monoclinic hafnium oxide (P2₁/c), lead substitutional on hafnium, charge -1, spin 1/2, about C1 symmetry, nucleus: Hf with 7 O at 1.99 to 2.25 Å, 3.93 Å from the atom with the most spin by DD-PBE0 on HSE06 geometries (remark: this charge is never the stable one; the isotropic part lacks core polarization) -> isotropic ¹⁷⁷Hf hyperfine coupling a 6.18 MHz, axial ¹⁷⁷Hf hyperfine coupling b (A∥ = a + 2b) 0.86 MHz
HfZrO₄ (HZO) (Pc), complex formed by a silicon substitutional on hafnium and an aluminum substitutional on hafnium, polar orthorhombic phase, Hf and Zr in alternate (001) planes, charge 0, spin 1/2, about C1 symmetry, nucleus: Hf with 7 O at 2.05 to 2.37 Å, 3.6 Å from the atom with the most spin by PBEsol on HSE06 geometries (remark: a lower, rearranged state exists; the isotropic part lacks core polarization) -> isotropic ¹⁷⁷Hf hyperfine coupling a -8.84 MHz, axial ¹⁷⁷Hf hyperfine coupling b (A∥ = a + 2b) 0.77 MHz